According to PBEsol, WMoGeSi3 (Cm) (+3% biaxial strain in the (001) plane, other dimensions held) has a nearest-neighbor distance averaged over all atoms of 2.637 angstrom, a d_min(Mo–first shell) of 2.639 angstrom and a maximum distance from Mo to its first-shell neighbors of 2.749 angstrom.

According to PBEsol, lead sulfide (Fm-3m, No. 225) (on the lattice of PbSe) has a nearest-neighbor distance averaged over all atoms of 3.047 angstrom and an average distance from the S site to its 6 nearest neighbors of 3.047 angstrom.

At the PBE level, mercury thiogallate (I-4, No. 82) (on the lattice of HgGa2Se4) shows a nearest-neighbor distance averaged over all atoms of 2.404 angstrom and an average distance from the S site to its 3 nearest neighbors of 2.465 angstrom.

At the PBE level, Sr2HfSnO6 (P4/m, No. 83) (+1.6% uniaxial strain along [100], other dimensions held) shows a nearest-neighbor distance averaged over all atoms of 2.203 angstrom, a d_min(Sn–first shell) of 2.081 angstrom and a maximum distance from Sn to its first-shell neighbors of 2.089 angstrom.

At the PBEsol level, Cs2CuScCl6 (P-3m1, No. 164) (on the lattice of Cs2CuAlCl6) shows a nearest-neighbor distance averaged over all atoms of 2.693 angstrom and an average distance from the Sc site to its 6 nearest neighbors of 2.473 angstrom.

At the PBEsol level, a sheet of B2PN (-3% biaxial strain in its plane) shows a nearest-neighbor distance averaged over all atoms of 1.516 angstrom, an out-of-plane distance between the outermost atoms of 0.000 angstrom, a d_min(B–first shell) of 1.419 angstrom and a maximum distance from B to its first-shell neighbors of 1.496 angstrom.

At the PBE level, Be5Zn (P6/mmm, No. 191) (on the lattice of Be5Sc) shows a nearest-neighbor distance averaged over all atoms of 2.262 angstrom and an average distance from the Zn site to its 18 nearest neighbors of 2.781 angstrom.

According to PBEsol, rutile rhodium dioxide (+2.25% uniaxial strain along [110], other dimensions held) has a nearest-neighbor distance averaged over all atoms of 1.956 angstrom, a d_min(O–first shell) of 1.937 angstrom and a maximum distance from O to its first-shell neighbors of 1.983 angstrom.

According to PBE, LiAg (Pm-3m) (on the lattice of LiPt) has a nearest-neighbor distance averaged over all atoms of 2.555 angstrom and an average distance from the Ag site to its 8 nearest neighbors of 2.555 angstrom.

According to rev-vdW-DF2, SnBr2 (Pnma) (on the lattice of SnCl2) has a nearest-neighbor distance averaged over all atoms of 2.914 angstrom and an average Br-site bond length (first coordination sphere) of 2.966 angstrom.

At the PBEsol level, In3GaO6 (R3, No. 146) (+2.4% biaxial strain in the (11-20) plane, other dimensions held) shows a nearest-neighbor distance averaged over all atoms of 2.077 angstrom, a d_min(In–first shell) of 2.129 angstrom and a maximum distance from In to its first-shell neighbors of 2.340 angstrom.

According to PBEsol, TbAs (Fm-3m) (-2.25% biaxial strain in the (001) plane, other dimensions held) has a nearest-neighbor distance averaged over all atoms of 2.815 angstrom, a d_min(Tb–first shell) of 2.815 angstrom and a maximum distance from Tb to its first-shell neighbors of 2.879 angstrom.

At the PBE+D3(BJ) level, HfSn3S8 (P2/m, No. 10) (+1% biaxial strain in the (001) plane, other dimensions held) shows a nearest-neighbor distance averaged over all atoms of 2.574 angstrom, a d_min(Sn–first shell) of 2.574 angstrom and a maximum distance from Sn to its first-shell neighbors of 2.631 angstrom.

At the PBE+D3(BJ) level, Mo3ReS8 (Pm) (+1.6% biaxial strain in the (001) plane, other dimensions held) shows a nearest-neighbor distance averaged over all atoms of 2.399 angstrom, a d_min(Mo–first shell) of 2.401 angstrom and a maximum distance from Mo to its first-shell neighbors of 2.449 angstrom.

At the r2SCAN level, Zn5Se4Te (I-4m2, No. 119) (+4.5% shear strain between [110] and [001]) shows a nearest-neighbor distance averaged over all atoms of 2.469 angstrom, a d_min(Zn–first shell) of 2.453 angstrom and a maximum distance from Zn to its first-shell neighbors of 2.616 angstrom.

At the PBE level, RhCu (P6_3/mmc, No. 194) (on the lattice of CoCu) shows a nearest-neighbor distance averaged over all atoms of 2.493 angstrom and an average distance from the Rh site to its 12 nearest neighbors of 2.531 angstrom.

At the PBE level, Sn5Ge7 (P3, No. 143) (+2.4% shear strain between [0001] and [11-20]) shows a nearest-neighbor distance averaged over all atoms of 2.597 angstrom, a d_min(Sn–first shell) of 2.628 angstrom and a maximum distance from Sn to its first-shell neighbors of 2.812 angstrom.

At the PBEsol level, FePtPdNi (P2/m) (+4.5% uniaxial strain along [100], other dimensions held) shows a nearest-neighbor distance averaged over all atoms of 2.639 angstrom, a d_min(Ni–first shell) of 2.639 angstrom and a maximum distance from Ni to its first-shell neighbors of 2.724 angstrom.

At the r2SCAN level, Pb2NiWO6 (Fm-3m) (+2% uniaxial strain along [001], other dimensions held) shows a nearest-neighbor distance averaged over all atoms of 2.119 angstrom, a d_min(Pb–first shell) of 2.811 angstrom and a maximum distance from Pb to its first-shell neighbors of 2.839 angstrom.

At the PBE level, GeCSe4 (Cc) (+3.38% shear strain between [100] and [010]) shows a nearest-neighbor distance averaged over all atoms of 2.124 angstrom, a d_min(Ge–first shell) of 2.392 angstrom and a maximum distance from Ge to its first-shell neighbors of 2.473 angstrom.

At the r2SCAN level, HfNb2Mo3N6 (P3m1) (+3% uniaxial strain along [1-100], other dimensions held) shows a nearest-neighbor distance averaged over all atoms of 2.221 angstrom, a d_min(Mo–first shell) of 2.203 angstrom and a maximum distance from Mo to its first-shell neighbors of 2.235 angstrom.

According to PBEsol, ferberite (iron tungstate) (+2.25% shear strain between [100] and [010]) has a nearest-neighbor distance averaged over all atoms of 1.892 angstrom, a d_min(Fe–first shell) of 2.021 angstrom and a maximum distance from Fe to its first-shell neighbors of 2.083 angstrom.

At the LDA level, NiTaNbMo3 (Cmm2, No. 35) (on the lattice of TiTaNbMo3) shows a nearest-neighbor distance averaged over all atoms of 2.644 angstrom and an average distance from the Ni site to its 14 nearest neighbors of 2.821 angstrom.

According to PBEsol, TiAgPt2 (P4/mmm) (on the lattice of TiAgAl2) has a nearest-neighbor distance averaged over all atoms of 2.782 angstrom and an average distance from the Pt site to its 12 nearest neighbors of 2.814 angstrom.